crystal	symmetry	experiment	method	E<sub>f</sub> [eV/atom]
CdMg<sub>8</sub>Mo<sub>15</sub>O<sub>32</sub>	#8	-	r²SCAN+U	-2.2
O<sub>6</sub>ScTaYb<sub>2</sub>	#14	-	r2SCAN	-3.5
Al<sub>8</sub>HgIr<sub>8</sub>Rh	#129	-	r2SCAN	-0.9
AlGaO<sub>5</sub>Ti	#62	-	r2SCAN	-2.9
Cl<sub>2</sub>MoO<sub>2</sub>	#36	Cl2MoO2 (phase not stated): formation enthalpy -169.8 kcal/mol	r²SCAN+rVV10	-1.7
N<sub>4</sub>NbTi<sub>5</sub>	#47	-	r2SCAN	-1.6
delafossite LaCuO2	R-3m	-	optB86b-vdW	-2.4
triclinic La<sub>2</sub>O<sub>9</sub>W<sub>2</sub>	-	formation enthalpy -3707 kJ/mol	r2SCAN	-3.0